Calculated properties

Crystal & Case & Method & Result \\
\hline
bare W(110) & bis(diethylamino)silane adsorbed on a full inhibitor layer of butanethiol (bound by BuSH → C4H9* + S* + ½ H2; 2.7 per nm²), 1.48 nm² cell & r2SCAN+rVV10 & nearest-neighbour distance from the molecule's H to inhibitor S 2.74 angstrom; Δz of the precursor's Si from the undisturbed layer's top heavy atom, positive above it 1.0 angstrom; net Bader charge of the adsorbed molecule 0.00 e \\
bare ruthenium(0001) & (cyclopentadienyl)tris(dimethylamido)hafnium adsorbed on a full inhibitor layer of methanethiol (bound by MeSH → CH3S* + ½ H2; 6.3 per nm²), less one molecule per cell,, 1.57 nm² supercell & r2SCAN+rVV10 & nearest-neighbour distance from the molecule's H to inhibitor S 2.70 angstrom; Δz of the precursor's Hf from the undisturbed layer's top heavy atom, positive above it 3.4 angstrom; net Bader charge of the adsorbed molecule -0.01 e \\